Within r²SCAN, calcium platinum selenide (Ca2PtSe) (P4/mmm) is found to have a ρ of 5.764 g cm⁻³, an average nearest-neighbor distance of 2.942 Å, a lattice constant a of 4.161 Å, a lattice parameter c of 5.895 Å and an average Ca-site bond length (6 nearest neighbors) of 2.944 Å.